First-principles data

| Formula | Symmetry | System | Theory | Remark | Result |
|---|---|---|---|---|---|
| Mo0.65Hf0.35Se2 | R3m | random-alloy phase | r2SCAN+rVV10 | - | mean atomic volume 22.0 Å³/atom |
| Ca3Fe3SbSi2O14 | P321 | (10-10) surface, ending in O over Ca, from the bulk band edges | HSE06 | - | valence band maximum below the vacuum level 8.47 eV |
| bulk 2H-tungsten disulphide | - | Cu_i diffusion, q=+1 | RPA+ on r2SCAN's orbitals | this method missed its lab check | hopping barrier within the (0 0 1) plane 0.36 eV |
| cubic TbCu4Au(100) surface | F-43m | top layer half a plane of Cu, then Tb | r2SCAN | - | work function Φ 3.66 eV |
| orthorhombic ScInS3 | Cmc21 | - | r2SCAN+rVV10 with HSE06 band edges | - | Fermi-level limit for hole doping measured upward from the top of the valence band 0.48 eV; E_C − E_F at the n-type dopability limit 0.19 eV |
| Sb8Se3S9 | P-1 | V on Sb's site, site 2i at 0.05 0.47 0.35 | r2SCAN+rVV10 with HSE06 band edges | - | number of unpaired electrons in the -3 charge state 3 |
| tetragonal SrNiRhSn2 | P4/nmm | neutral Ni vacancy, at the Ni-rich extreme | r2SCAN | - | E_f (unrelaxed) 0.64 eV; ΔM_net 0.0 μ_B |
| Zn2MoO4(Se0.7Te0.3O3) | P21 | random-alloy phase | r2SCAN | - | mean atomic volume 14.0 Å³/atom |